DFT results

GeSiO$_{4}$ in No. 65 (+1.6% strain along [100], no Poisson relaxation) was studied in DFT-PBE, where its mean electron mass equals 0.33 electron masses.
Within DFT-PBEsol, InAl$_{3}$O$_{6}$ in No. 8 (+1.6% (001) biaxial strain, out-of-plane dimension fixed) is found to have a mean electron mass of 0.31 electron masses.
Within DFT-PBEsol, Sr3SbCl3 in Pm-3m is found to have a mean electron mass of 0.41 electron masses.
Within PBE+D3, Li$_{2}$CdZnP$_{2}$ in No. 160 (uniaxially strained by -3% along [1$\bar{1}$00]) is found to have a mean electron mass of 0.10 electron masses.
Within DFT (LDA), ScInSi2O7 in C2 is found to have a mean electron mass of 0.54 electron masses.
BaCaZr$_{2}$O$_{6}$ in No. 6 was studied in DFT (LDA), where its mean electron mass equals 0.55 electron masses.
Within rev-vdW-DF2, Mo$_{4}$SeTe$_{7}$ in No. 156 (+1% strain along [1$\bar{1}$00], no Poisson relaxation) is found to have a mean electron mass of 0.81 electron masses.
Within GFN1-xTB (tight binding), SnSi$_{7}$C$_{8}$ in No. 156 is found to have a mean electron mass of 0.76 electron masses.
Within DFT-PBEsol, K2VNbO6 in Fm-3m (remark: doubtful) is found to have a mean electron mass of 0.37 electron masses.
CaAl2SnO6 in R32 (at 5 GPa) was studied in DFT-r2SCAN, where its mean electron mass equals 0.36 electron masses.
Ga$_{2}$Al$_{3}$P$_{3}$As$_{2}$ in No. 160 (under biaxial strain of +1.5% in the (0001) plane) was studied in DFT-PBE, where its mean electron mass equals 0.11 electron masses.
ScYAl2O6 in P4/mmm was studied in TPSS, where its mean electron mass equals 0.66 electron masses.